First-principles data

According to SCAN, BaLaTi2O6 in P4/mmm (at 20 GPa) has a density of states within about 0.2 eV of the Fermi level of 0.239 states/eV per atom.

According to SevenNet-0 (machine-learned potential), NaSc2SbO6 in R3 has a lowest optical phonon at the zone centre (negative if imaginary) of 137.6 cm⁻¹.

According to MS-PBEl, zinc-blende cobalt mononitride has a volume of 9 Å³/atom.

According to optB88-vdW, Rh4CuAl3 in R-3m (+0.5% uniaxial strain along [1-100]) has a calculated band gap of 0.0 eV.

At the HSE06 level, Hg₃Cd₂S₂Te₃ in Cm, #8 shows a calculated smallest direct gap of 0.233 eV.

At the rev-vdW-DF2 level, GeH₃F₂NOS in P1̄, #2 (at p = 0.5 GPa) (remark: doubtful) shows an electron effective mass of 0.92 m_e.

According to SevenNet-0 (machine-learned potential), LiCa in Pm3̄m, #221 has a volume of 31 Å³/atom.

At the PET-OMAD-S (machine-learned potential) level, GaAu₃Mg₄ in R3̄m, #166 shows an elastic constant C44 of 21.16 GPa, a Poisson's ratio (Hill average) of 0.359, a longitudinal speed of sound in a polycrystal of 3.450 km/s, a transverse speed of sound in a polycrystal of 1.619 km/s and an elastic Debye temperature of 209.2 K.

At the HSE06 level, ErAsO4 in I41/a shows a volume of 12 Å³/atom.

According to HSE06+BSE, MgCa₂O₃ in Immm, #71 has a refractive index at 589 nm with excitons of 1.970.

At the GGA-PBEsol level, GaFeU in P6̄2m, #189 shows a magnetic moment of 0.1 μB/atom.

At the r²SCAN level, AgV₆Se₈ in R3̄, #148 shows a density of 6.022 g/cm³, a mean distance to the nearest neighbour of 2.447 Å, a lattice constant a of 9.435 Å, a lattice constant c of 11.22 Å and a mean distance from the V site to its 9 nearest neighbours of 2.617 Å.

According to GGA-PBEsol, nickel orthogermanate in Fd3̄m, #227 has an onset of strong absorption (10 per μm) of 1.166 eV, a reflectance at 589 nm of 18.42 %, a refractive index at 589 nm of 2.259, an extinction coefficient at 589 nm of 0.675, a refractive index at 193 nm of 1.511 and an extinction coefficient at 193 nm of 0.959.

According to LDA, Co₃RuNbTa in R3m, #160 (+2.4% isotropic strain within the (112̄0) plane) has a density of states within about 0.2 eV of the Fermi level of 1.548 states/eV per atom and a largest spin moment on one atom of 0.033 μB.

According to r²SCAN, BiInTe₂ in C2/c, #15 has a density of states within about 0.2 eV of the Fermi level of 0.352 states/eV per atom.

At the GAM level, Fe₄NbTa in P3̄m1, #164 shows a magnetic moment of 1.5 μB/atom.